Computed values

Compound; Space group; Theory; Result
C9H6Br2Cl2N4O2; P-1; r2SCAN+rVV10; electron effective mass 4.70 m₀
Mn5Pd6Zn; Immm; r2SCAN meta-GGA; V/N 14.6 Å3/atom
Sc8As3Se4; C2/m; r2SCAN meta-GGA; density of states at the Fermi level 0.46 per eV per atom
Ca2Cu; Pnma; r2SCAN meta-GGA; "bare intraband plasma frequency ħω_p 3.17 eV; minimum unscreened plasma energy over polarizations 2.83 eV; lowest-energy plasmon 10.03 eV; −ε1/ε2 at 633 nm 1.4; total solar absorptance of an opaque surface 31 %; T_lum (film thickness 10 nm) 50 %"
Y2AgGa3; Fmmm; r2SCAN meta-GGA; "reflectivity for light of wavelength 450 nm 46 %; reflectivity for light of wavelength 550 nm 43 %; reflectivity for light of wavelength 633 nm 52 %; reflectivity for light of wavelength 650 nm 54 %"
Ni3ZnGa2; P4/mmm; r2SCAN meta-GGA; "rigidity modulus 45.1 GPa; modulus of elasticity in tension 125 GPa; Poisson ratio (ν) 0.38; ρ 8.93 g/cc; K 174 GPa; A^U 11"
Ba2MgBiAs; Cmc21; r2SCAN+rVV10; "electron DOS mass mde 0.21 m₀; effective density of states in the conduction band at 300 K 2.3e+18 cm⁻³; gap to the next-higher conduction band 0.47 eV; hole eff. mass 0.44 m₀; mh* (DOS) 0.63 m₀; effective density of states in the valence band at 300 K 1.3e+19 cm⁻³"
RaBeH4; Ama2; r2SCAN + SOC; "VB spin splitting 1 meV; CB spin splitting 0.00 meV"
Y3Co2In; P4/mmm; r2SCAN meta-GGA; "relative change in magnetic moment per unit volumetric strain, (dM/M)/(dV/V) 0.93; K 69.1 GPa"
Ag(NO3)2; P21/c; r2SCAN+rVV10; "principal EFG component Vzz at the Ag site -2.32 ×10²¹ V/m²; EFG asymmetry (Ag) 0.78; principal EFG component Vzz at the N site 0.98 ×10²¹ V/m²; EFG asymmetry (N) 0.72; modulus of the nitrogen nuclear quadrupole coupling e²Qq/h 0.484 MHz; maximum nitrogen nuclear quadrupole resonance (NQR) frequency 0.450 MHz"
Ag2Au2Sb; P4/mbm; r2SCAN meta-GGA; "number of electrons in occupied 4d states per Ag atom 9.9; centroid of the occupied Ag 4d PDOS (EF = 0) -4.52 eV; number of electrons in occupied 5d states per Au atom 9.8; centroid of the occupied Au 5d PDOS (EF = 0) -4.35 eV; number of electrons in occupied 5s states per Sb atom 1.9; centroid of the occupied Sb 5s PDOS (EF = 0) -9.24 eV"
Ni8Pt2Si; C2/m; r2SCAN meta-GGA; "rigidity modulus 81.1 GPa; modulus of elasticity in tension 218 GPa; Poisson ratio (ν) 0.34; ρ 11.7 g/cc; K 229 GPa; A^U 1.1"
AcSF; P4/nmm; r2SCAN meta-GGA; "electron eff. mass (ab plane) 0.34 m₀; effective electron mass in the c direction 0.95 m₀"
Ni2CoAl; I4/mmm; r2SCAN meta-GGA; "imaginary part of the interband dielectric function at 3 eV 10; imaginary part of the interband dielectric function at 5 eV 7.2"
ordered Cs0.75Li0.25F; C2/m; r2SCAN shifted to the HSE06 gap; "n(0) 1.51; optical dielectric constant 2.29; 589 nm refractive index 1.52; Δn (long-wavelength limit) 0.005; birefringence value (Δn) at λ = 589 nm 0.005; Abbe value 78"
Cu2MnAsO6; P1; r2SCAN+U; "nearest-neighbour As–O distance 1.79 Å; nearest-neighbour Cu–O distance 1.93 Å; nearest-neighbour Mn–O distance 2.00 Å"